(100)-oriented Bi1 Ti1 Zn1 surface (I4/mmm), 12.5 Å slab / hybrid DFT (HSE06) / calculated band gap 0.00 eV
ordered SrMg2Sn0.5Ge1.5 (P-4m2), neutral vacancy on the Mg sublattice (site 2 of 3), 30-atom simulation cell, with respect to the elemental phases / PET-OMat-S (machine-learned potential) / formation energy 1.83 eV
C4 Hf3 Si2 W3 (P3m1), neutral vacancy on the Hf sublattice (site 3 of 3), 48-atom host supercell / hybrid DFT (HSE06) (remark: doubtful: the cells may differ in a second way, such as a distortion that only some of them made, so their differences needn't come from the stated change) / density of states within about 0.4 eV of the Fermi level 0.314 states/eV per atom
Cd1 In1 Li1 Se3 (Cm), Cl dopant on a Se site (next to 1 Cd, 2 In and 1 Li), 1 in every 18 substituted / DFT (r2SCAN) (remark: doubtful) / substitution energy 0.54 eV